Simulation summary

GGA-PBEsol predicts that Sc5Co4Si10 (P4/mbm, No. 127) has an electron phonon coupling lambda of 0.55, a three lowest branches share of lambda of 16 %, a superconducting temperature of 2.3 K, a superconducting temperature anisotropic of 2.8 K, a superconducting temperature by McMillan's formula of 2.6 K and a superconducting temperature by Allen and Dynes formula of 2.7 K. Measurements on Sc5Co4Si10 (P4/mbm) find a superconducting temperature of 5 K (tP38 (Co4Sc5Si10 type)).